First-principles data

| Compound | Space group | Method | Result | experiment |
|---|---|---|---|---|
| RbKSeS | P3m1 | DFT (PBEsol) | Hill-averaged shear modulus GH 9.38 GPa; Young's modulus (Voigt–Reuss–Hill average) 23.73 GPa; elastic tensor component C11 35.28 GPa; elastic tensor component C12 18.10 GPa; elastic tensor component C13 7.77 GPa | - |
| Ti6Al3CN2 | Cm | MACE-MPA-0 (machine-learned potential) | Hill-averaged shear modulus GH 98.22 GPa; Young's modulus (Voigt–Reuss–Hill average) 241.5 GPa; largest normal-mode wavenumber at the simulation cell's Brillouin-zone center 614.3 1/cm; excess enthalpy over a mechanical mixture of R3m Ti2AlN and R3m Ti2AlC -4.050 meV atom⁻¹; ν (Hill average) 0.229; aggregate compressional wave velocity VP 8.135 km/s | - |
| Cd4HgSe5 | R3m | Stillinger-Weber (force field) | Hill-averaged shear modulus GH 28.37 GPa; Young's modulus (Voigt–Reuss–Hill average) 72.25 GPa; elastic tensor component C11 93.91 GPa; elastic tensor component C12 34.28 GPa; elastic tensor component C13 31.24 GPa; elastic tensor component C33 96.97 GPa | - |
| NiPd5In2Sn4 | Immm | PET-OMat-S (machine-learned potential) | Hill-averaged shear modulus GH 36.76 GPa; Young's modulus (Voigt–Reuss–Hill average) 98.35 GPa; largest normal-mode wavenumber at the simulation cell's Brillouin-zone center 221.8 1/cm; excess enthalpy over a mechanical mixture of P6/mmm Ni3InSn2 and P6/mmm Pd3InSn2 13.70 meV atom⁻¹; ν (Hill average) 0.338; aggregate compressional wave velocity VP 4.136 km/s | - |
| In4PN2Sb | P-4m2 | PET-OMAD-S (machine-learned potential) | Hill-averaged shear modulus GH 24.87 GPa; Young's modulus (Voigt–Reuss–Hill average) 67.45 GPa; elastic tensor component C11 113.4 GPa; elastic tensor component C12 58.07 GPa; elastic tensor component C13 64.44 GPa; elastic tensor component C33 103.3 GPa | - |
| rock-salt RbCl | Fm-3m | DFT (LDA) | Hill-averaged shear modulus GH 9.76 GPa; Young's modulus (Voigt–Reuss–Hill average) 25.49 GPa; elastic tensor component C11 53.75 GPa; elastic tensor component C12 5.97 GPa; elastic tensor component C44 4.81 GPa; ν (Hill average) 0.306 | shear modulus = 7.64 GPa (rock salt, 300 K, Hill average of single-crystal elastic constants, ultrasonic pulse), Young's modulus = 19 GPa (polycrystal, 298 K), C11 = 36.1 GPa (single crystal, 300 K), C12 = 6.2 GPa (cubic, 298 K), C44 = 4.78 GPa (300 K), Poisson's ratio = 0.298 (NaCl structure, polycrystal, 298 K, Voigt-Reuss-Hill average of single-crystal constants, from single-crystal elastic constants) |
| In3Ga5Sb8 | R3m | DFT (PBEsol) | Hill-averaged shear modulus GH 24.46 GPa; Young's modulus (Voigt–Reuss–Hill average) 62.54 GPa; elastic tensor component C11 81.63 GPa; elastic tensor component C12 31.17 GPa; elastic tensor component C13 26.76 GPa; elastic tensor component C33 91.05 GPa | - |
| KRbMgZn2Se4 | Cm | SevenNet-l3i5 (machine-learned potential) | Hill-averaged shear modulus GH 12.30 GPa; Young's modulus (Voigt–Reuss–Hill average) 31.79 GPa; largest normal-mode wavenumber at the simulation cell's Brillouin-zone center 245.6 1/cm; excess enthalpy over a mechanical mixture of C2/m Rb2MgZn2Se4 and C2/m K2MgZn2Se4 1.323 meV atom⁻¹; ν (Hill average) 0.292; aggregate compressional wave velocity VP 3.201 km/s | - |
| Ca4Mg4SnGe3 | I4mm | hybrid DFT (HSE06) | Hill-averaged shear modulus GH 36.07 GPa; Young's modulus (Voigt–Reuss–Hill average) 85.99 GPa; largest normal-mode wavenumber at the simulation cell's Brillouin-zone center 305.2 1/cm; excess enthalpy over a mechanical mixture of P4/nmm CaMgSn and P4/nmm CaMgGe 10.86 meV atom⁻¹; ν (Hill average) 0.192; aggregate compressional wave velocity VP 5.342 km/s | - |
| AgRhPbS4 | Imma | DFT (PBEsol) | Hill-averaged shear modulus GH 29.29 GPa; Young's modulus (Voigt–Reuss–Hill average) 78.14 GPa; ν (Hill average) 0.334; aggregate compressional wave velocity VP 4.328 km/s; transverse acoustic velocity vT in polycrystalline form 2.161 km/s; Debye temperature from elastic wave velocities 263.1 K | - |
| Sr2HfSnO6 | C2/m | MACE-MPA-0 (machine-learned potential) | Hill-averaged shear modulus GH 80.97 GPa; Young's modulus (Voigt–Reuss–Hill average) 205.8 GPa; ν (Hill average) 0.271; aggregate compressional wave velocity VP 6.134 km/s; transverse acoustic velocity vT in polycrystalline form 3.437 km/s; Debye temperature from elastic wave velocities 475.1 K | - |
| Li2ScBO4 | I-4 | SevenNet-0 (machine-learned potential) | Hill-averaged shear modulus GH 37.92 GPa; Young's modulus (Voigt–Reuss–Hill average) 99.96 GPa; elastic tensor component C11 152.2 GPa; elastic tensor component C12 55.29 GPa; elastic tensor component C13 77.90 GPa; elastic tensor component C33 104.2 GPa | - |